Computed values

Compound; Symmetry; System; Method; Remark; Result
non-crystalline InGaZnO4; -; reaction Ga-O + CH3OH → Ga-OCH3 + H-O of one molecule with one Ga-O bond, single 1.84 Å bond picked for low TS energy, attacked Ga 4-fold coordinated by O, leaving O 3-fold coordinated by Ga with its other bonds at 114° and 152° to this one; r2SCAN+rVV10; "barely checked against measurements; a learned potential made the glass; other bonds change too; probably about 0.2 eV too low, to judge by coupled cluster on molecules; the search is unsure in glasses with a metal; the attacked bond doesn't fully break; a higher saddle may lie on the way"; ΔE‡ (relative to the separated gas molecule and glass) 0.82 eV
Zn2SnO4 (P4122) with Ga at 3.12% of the Zn positions and a dopant density of 7.7×10^20 cm^-3; -; charge-neutral periodic doping, site bonded to 6 oxygen atoms, cell fixed to the undoped r2SCAN lattice, dopant site symmetry 2, no spin-orbit interaction; r2SCAN meta-GGA; "not checked against measurements; another form is close in energy, and other methods may prefer it"; number of free electrons per dopant atom 1
hydroxylated monoclinic HfO2(-111), with 2.3 terminal OH and 2.3 bridging OH per nm², then modified (OH replaced by Cl: 0.8 per nm²); -; recoil ejection of Hf from the surface, kick along the outward normal to the Hf atom, which has 6 Hf-O and 1 Hf-Cl bonds to the surface and lies 1.91 Å below the highest atom, 1.31 nm² cell at 0 K, one trajectory after a recoil of 23.75 eV, the departing fragment being the kicked atoms with any ligands that hung on them, less any that have broken away; r2SCAN molecular dynamics; -; "height gained by the departing fragment at t = 126.85 fs 3.50 Å; height gained by the departing fragment at t = 176.4 fs 4.02 Å; height gained by the departing fragment at t = 207.65 fs 4.51 Å"
surface-bound CH3N(CH3)CH2CHCH2 on aluminum-terminated Ni2Al3(10-11); -; -; detailed balance with unit sticking on r2SCAN+rVV10//rev-vdW-DF2; the same calculation in rev-vdW-DF2 missed its lab check on binding energies; "desorption rate constant at 200 °C, log10(k/s⁻¹) -9.6; desorption rate constant at 300 °C, log10(k/s⁻¹) -4.5; desorption rate constant at 400 °C, log10(k/s⁻¹) -0.9"
amorphous Ga-Zn oxide (Ga:Zn = 5:1); -; "O atom (neighbours Ga at 1.79 Å (which has 3 O), Ga at 1.92 Å (5 O), Ga at 2.02 Å (5 O); 3.16 Å from the defect) at an O vacancy with one H 2.2 Å away (charge 0; as H on metal; the missing O was bonded to 2 Ga and 1 Zn; the metals nearest to the vacant site are Ga at 1.8 Å, Ga at 2.0 Å, Zn at 2.4 Å, Ga at 3.1 Å and Ga at 3.1 Å)"; LAK on r2SCAN geometries; "not checked against measurements; a learned potential made the glass; this form is never the stable one in HSE06"; "isotropic ¹⁷O hyperfine constant a_iso -39.1 MHz; ¹⁷O hyperfine coupling Axx (smallest-magnitude principal value) -23.0 MHz; ¹⁷O hyperfine principal value (intermediate in magnitude) -23.5 MHz; principal ¹⁷O hyperfine coupling constant of largest magnitude -70.9 MHz"
Ti diffusion along the Σ11 symmetric tilt grain boundary of fcc Ir with boundary plane (113) and tilt axis [1-10]; -; -; r2SCAN meta-GGA; this method missed its lab check; segregation energy from the energetically most favorable site in bulk iridium (negative if exothermic) 0.01 eV
β-silicon carbide; -; H–B defect pair (H_i–B_Si), 3C polytype, charge 0, C3v symmetry, local vibrational mode: the 2nd highest of 2, in a phonon gap; r2SCAN meta-GGA; its lab check passed, but had no case like this; "harmonic vibrational frequency 665 1/cm; harmonic LVM frequency for ¹⁰B instead of ¹¹B at the defect B site 669 1/cm"
rutile tin dioxide; P4_2/mnm; O vacancy (VO), μ_tot(q = +1) = 1 μB, μ_tot(q = 0) = 0 μB; HSE06 hybrid DFT; -; "generalised configuration coordinate offset ΔQ between the +1 and 0 charge states 3.50 amu^½ Å; maximum displacement of any atom between the q = +1 and q = 0 geometries 0.16 Å"
hydrogen-terminated germanium (111) surface with a single hydrogen atom on every outermost germanium atom; -; ordered monolayer of the alkene C12H7F17 (Ge-H* + R-CH=CH2 → Ge-CH2CH2R*, R = 1H,1H,2H,2H-perfluorodecyl); BEEF-vdW on rev-vdW-DF2 geometries; "not checked against measurements; a small difference, which magnifies errors"; "ΔE_rxn per additional molecule for a coverage change from 2.41 to 2.89 nm⁻² (exothermic if negative) -2.8 eV; ΔE_rxn per additional molecule for a coverage change from 2.89 to 3.61 nm⁻² (exothermic if negative) -1.5 eV"
alpha-quartz germanium dioxide; -; H–Al defect pair (H_i–Al_Ge), charge +1, spin 1/2, about C1 symmetry, nucleus: Ge with 4 O at 1.73 to 1.74 Å, 3.56 Å from the atom with the most spin; HSE06 hybrid DFT; HSE06, which gave the structure, may spread the hole too far; "nuclear quadrupole coupling constant CQ of ⁷³Ge -8.64 MHz; quadrupole asymmetry parameter 0.85; spin density integrated over the atom's Voronoi cell -0.001 electrons; atomic p spin population ρp (PAW sphere) -0.001 electrons"
w-aluminum nitride; -; vacancy–Sc defect pair (VAl–ScAl), total magnetic moment 2 μB for q = +1 and 3 μB for q = 0, metastable configuration at q = 0; r2SCAN meta-GGA; "the spin is unsure; may be a broken-symmetry spin state; the pair isn't bound at some charges; such values missed their lab check"; emission FWHM at 0 K for electron capture in charge state +1 0.42 eV
V_O with added H near the a-SiO2/a-InGaZnO4 interface; -; 5.6 angstroms inside the SiO2 (amorphous) from interface 2; HSE06 hybrid DFT; "one site in one model; the passivant doesn't stay bonded at the defect"; "total spin moment in charge state +3 0.00 μ_B; d(H–O), shortest bond of the H atom, q = +3 0.995 Å; IAO charge of the H atom, charge state +3 0.42 e"
Zn in place of one Si atom 0.5 Å below the Si/Ti-terminated C54-TiSi2(131) surface; -; axes a < b < c; r2SCAN+rVV10 on rescaled rev-vdW-DF2 geometries; the same calculation in rev-vdW-DF2 missed its lab check on pure metals; "ΔE_sub (Zn from Zn(s), Si to Si(s)) 0.48 eV; seg. energy (ref. like site at depth 4.6 Å, negative favors this site) -0.61 eV"
cubic gallium arsenide; -; Nb dopant on a Ga site (NbGa), μ_tot(q = +1) = 1 μB, μ_tot(q = 0) = 2 μB; DD-r2SCAN; -; "generalised configuration coordinate offset ΔQ between the +1 and 0 charge states 1.31 amu^½ Å; maximum displacement of any atom between the q = +1 and q = 0 geometries 0.04 Å"
amorphous indium gallium oxide with an atomic In:Ga ratio of 1:2; -; "In atom (bonded to 6 O; to 5 O without the defect; 3.70 Å from the defect) at an O vacancy holding one H (charge -1; as H on metal; the missing O was bonded to 3 Ga; nearest metals Ga at 1.6 Å, Ga at 2.1 Å, Ga at 2.9 Å, In at 3.1 Å and In at 3.4 Å)"; HSE06 on r2SCAN geometries; "such values missed their lab check, which had only other elements; a learned potential made the glass; metals trap two of the electrons, and in HSE06 such forms are almost never as stable as charge +1; includes a lasting rearrangement of the glass"; ¹¹⁵In quadrupolar coupling constant C_Q -269 MHz
Ge diffusion along the Σ3 (111)[1-10] symmetric tilt grain boundary in fcc Cu; -; -; GGA-PBEsol; the same calculation in r2SCAN missed its lab check; segregation energy from the energetically most favorable site in bulk copper (negative if exothermic) -0.01 eV